Simulation summary

formula	case	theory	remark	average length of the bonds undergoing the stretching vibration [angstrom]
hydroxylated α-cristobalite SiO2(101) (single silanols, 4.9 OH/nm²)	band of the O-C stretch of CH3 bonded to O (one mode per cell) at the reacting site after the step O-H* + Hf(MeCp)2Me(OMe) → O-Hf(MeCp)Me(OMe)* + MeCpH, 1.6 nm² cell	DFT (PBEsol)	the product may have lower forms	1.412